DFT results

DD-PBE0 on HSE06 geometries predicts that Sc on Ga's site next to a vacancy of Ga in wurtzite GaN (P63mc) (charge 0, spin 3/2, about Cs symmetry, nucleus: Ga with 4 N at 1.93 to 1.95 Å, 3.89 Å from the atom with the most spin) has a ⁶⁹Ga quadrupole coupling constant of 9.55 MHz and an integrated spin magnetization in the atom's Voronoi volume of -0.001 electrons.
r²SCAN+rVV10 gives the reaction O-H* + Zr(NMe2)4 → O-Zr(NMe2)3* + HNMe2 (first ligand exchange) on a-SiO<sub>2</sub> (4.1 OH/nm²) (1.45 nm² cell) (remark: not checked against measurements; one patch of a glass that a learned potential made; other bonds change too) a reaction energy from separated reactants to separated products of -1.64 eV, a ΔE (separated reactants → adsorbed products, before desorption) of -2.50 eV and a volatile by-product desorption energy of 0.86 eV.
HSE06 on r²SCAN geometries gives an In atom (neighbours O at 2.01, 2.03, 2.05 and 2.12 Å; nearest metal In at 3.07 Å; 2.57 Å from the defect) at an O vacancy with one H 3.9 Å away (charge 0; as H on metal; the missing O was bonded to 1 In, 2 Ga and 1 Zn; the metals nearest to the vacant site are In at 2.0 Å, Zn at 2.3 Å, Zn at 2.4 Å, In at 2.6 Å and Zn at 3.5 Å) in low-density a-InGaZnO<sub>4</sub> (ρ = 5.24 g/cm³) (remark: a learned potential made the glass; it may ionize in a larger cell; this form is never the stable one in HSE06) a s contribution to the local spin moment in the PAW sphere of 0.015 electrons, a p-electron spin moment of the atom within its PAW sphere of 0.004 electrons and a spin-up minus spin-down d occupation in the atom's PAW sphere of 0.002 electrons.
DD-PBE0 on HSE06 geometries predicts that ruthenium on the aluminum site in wurtzite aluminum nitride (P6<sub>3</sub>mc, No. 186) (charge +2, spin 1/2, about Cs symmetry, nucleus: Al with 4 N at 1.85 to 2.01 Å, 3.03 Å from the atom with the most spin) (remark: the isotropic part lacks core polarization) has a ²⁷Al isotropic hyperfine coupling constant of 18.3 MHz and an axial part b of the aluminum-27 hyperfine interaction (A∥ = A<sub>iso</sub> + 2b) of 3.21 MHz.
rev-vdW-DF2//r²SCAN+rVV10 gives the ligand transfer F* + MoO2Cl2 → Cl* + MoO2FCl, which hands Cl to a top Zn atom (originally bonded to 4 F and 1 O) on fluorinated wurtzite ZnO(10-10), with 11.9 F per nm² (1.34 nm² cell) (remark: not checked against measurements; includes a rearrangement after desorption; other bonds change too; the surface is metastable, as it has a lower form) a ΔE<sub>des</sub> of the gaseous product of -0.26 eV.
HSE06 predicts that the vacancy-zirconium pair (V<sub>O</sub>–Zr<sub>Hf</sub>) in polar orthorhombic hafnium oxide (Pca2<sub>1</sub>, No. 29) (charge -1, spin 1/2, on the O site with 4 Hf at a mean 2.18 Å, about C1 symmetry) (remark: the electron may be partly the host's own) has a total spin population on the Hf atoms of 0.34 electrons, a total spin population on the O atoms of 0.28 electrons and a total spin population on the Zr atoms of 0.38 electrons.
r²SCAN+rVV10 predicts that a wurtzite-type Al<sub>0.67</sub>Sc<sub>0.33</sub>N(0001) capacitor with Ti-terminated TiN(111) electrodes at zero bias (8 cation planes thick, ordered alloy with zigzag chains of the rarer cation, rock-salt TiN strained to fit the film, abrupt single-domain model, polarized from bottom to top, with one N vacancy in the layer of cation plane 7 from the bottom, one per 55 Å², neutral cell, planes counted from the interface that the polarization points away from) (remark: not checked against measurements; the electrode is strained by up to 5.6%) has a g(E<sub>F</sub>) for cation layer 7 of 0.0049 per eV per cation and a g(E<sub>F</sub>) for cation layer 8 of 0.014 per eV per cation.
rev-vdW-DF2 predicts that MoO<sub>2</sub>F<sub>2</sub>* dissociation to MoOF<sub>2</sub>* + O* on CO/Mo(110) with 10.7 CO species/nm² (1.12 nm² cell) (remark: this method missed its lab check on clean surfaces' barriers; the layer rearranges into a higher form than its reference, and a lower one may exist; the clean surface was searched harder than the layer) has a change in apparent activation energy relative to the clean surface, both measured from the gas phase of 2.53 eV.
r²SCAN predicts that hydrogen interstitial defect in a-In-Ta-O, In/Ta = 5/1 (mean over sites) (remark: a learned potential made the glass; not checked against measurements; the RPA puts such levels lower in energy; single trapped electrons weren't searched, and may be lower in hybrids; some of its traps are shallow in r2SCAN, and may ionise in a larger cell) has a (+/-) defect level below the bottom of the conduction band of -0.69 eV and a CTL (+1/-1) depth from the CBM, including any downhill hop at each charge of -0.74 eV.
rev-vdW-DF2 gives BH<sub>2</sub> on Cl-precovered Rh(211) (5.6 Cl/nm²) (1.07 nm² cell) a net QTAIM charge on the adsorbate of 0.15 e, a change in surface work function after adsorption of -0.12 eV and an upper end of the adsorbate's harmonic vibrational spectrum of 1653 cm^-1.
DD-PBE0 on HSE06 geometries gives the vacancy-magnesium pair (V<sub>O</sub>–Mg<sub>Ti</sub>) in rutile titanium dioxide (charge +1, spin 1/2, about C1 symmetry, nucleus: O with 3 Ti at 1.92 to 2.10 Å, 2.59 Å from the atom with the most spin) (remark: this charge is never the stable one) a ¹⁷O Fermi contact term of -9.45 MHz, a ¹⁷O dipolar hyperfine coupling T (A∥ = a<sub>iso</sub> + 2T) of -10.8 MHz and an integrated spin magnetization in the atom's Voronoi volume of 0.064 electrons.
rev-vdW-DF2//r²SCAN+rVV10 predicts that the etch step (*N)2(*NH)SiCl + HF(g) + H2O(g) → (*N)2SiClF···*NH2 + H2O(g) (HF adding across the Si-N back bond (to *NH), with H2O as the proton's relay) on (0001) face of beta-Si<sub>3</sub>N<sub>4</sub> carrying 6.0 NH<sub>2</sub> and 6.0 NH groups per square nanometer (1.50 nm² cell) (remark: not checked against measurements; other bonds change too) has a reaction energy from separated reactants to separated products of -0.96 eV.